First-principles data

r2SCAN run on La2Mg3Ni2Ga (Cm) finished: second-order elastic constant C44 = 54.7 GPa, second-order elastic constant C55 = 36.6 GPa, second-order elastic constant C66 = 24.1 GPa, second-order elastic constant C15 = -2.5 GPa, second-order elastic constant C25 = 3.1 GPa, second-order elastic constant C35 = -2.0 GPa
r2SCAN run on Sc4CNSe2 (P2/m) finished: second-order elastic constant C44 = 94.5 GPa, second-order elastic constant C55 = 93.8 GPa, second-order elastic constant C66 = 87.1 GPa, second-order elastic constant C15 = -8.1 GPa, second-order elastic constant C25 = 7.8 GPa, second-order elastic constant C35 = 0.2 GPa